DFT results

Formula	Symmetry	Case	Method	Calculated gap at face [eV]
silver indium telluride (AgIn5Te8)	P-42m	(103) surface, terminated by 2 Te, with In beneath	r2SCAN+rVV10	0.45
copper hydroxyfluoride	P2_1/c	(11-1) surface, F-terminated, with Cu beneath	r2SCAN+rVV10	1.30